[PBEsol] MgGaAlSe2Te2 (C2): bulk modulus = 33 GPa
[PET-OMat-S (machine-learned potential)] TaRuAl (Imma): bulk modulus = 203 GPa
[PBEsol] Co5NiAl2 (I4/mmm): bulk modulus = 205 GPa
[PBEsol] ordered Lu2Te0.5S2.5 (Pm): bulk modulus = 49 GPa
[PBEsol] AgGa3As2Se2 (P-4m2): bulk modulus = 64 GPa
[Stillinger-Weber (force field)] Cd4ZnS2Te3 (R3m): bulk modulus = 49 GPa
[MACE-MPA-0 (machine-learned potential)] SrLaAsS (R3m): bulk modulus = 53 GPa
[PBEsol] CsYMgSe3 (Cmcm): bulk modulus = 24 GPa
[PBEsol] LaAu4Sb (F-43m): bulk modulus = 117 GPa
[PBEsol] In5GaP5As (P3m1): bulk modulus = 67 GPa
[PBEsol] IrSiTe (P21/c): bulk modulus = 149 GPa
[PBEsol] Ge8S3SeTe4 (R-3m): bulk modulus = 62 GPa
[PBEsol] Cs2Ag2TiTe4 (C222): bulk modulus = 22 GPa
[HSE06] SrSWO6 (P3): bulk modulus = 48 GPa
[MACE-MPA-0 (machine-learned potential)] AlIn2AuO6 (P-1): bulk modulus = 150 GPa
[HSE06] NaCaYF6 (P3): bulk modulus = 83 GPa
[PBEsol] KGaS2 (I4/mcm): bulk modulus = 30 GPa
[PBEsol] Pb2ZnSn3Se6 (C2/m): bulk modulus = 43 GPa
[HSE06] Y2FeZnC (P4/mmm): bulk modulus = 114 GPa
[PBEsol] WTiSiGe (Pmm2): bulk modulus = 179 GPa
[PBEsol] Mo2W5 (R-3m): bulk modulus = 312 GPa
[MACE-MPA-0 (machine-learned potential)] Ti2AlSi (P4/mmm): bulk modulus = 139 GPa
[AFQMC] zinc-blende SrO (F-43m): bulk modulus = 68 GPa [measured: SrO (halite, Fm-3m): bulk modulus = 91 GPa (298 K, isothermal)]
[PET-MAD-S 1.6+D3(BJ) (machine-learned potential)] LaHBrI (P63mc): bulk modulus = 23 GPa